Simulation summary

compound, case, theory, magnitude of ν_imag [cm-1], Σq_Hirshfeld (atoms of reactant 1) [e]
transition state for conversion of Al(C2H5)3 and HBr into Al(C2H5)2Br and C2H6 by homogeneous vapor-phase protonolysis, on the singlet potential energy surface, ωB97X-D3(BJ), 413, -0.07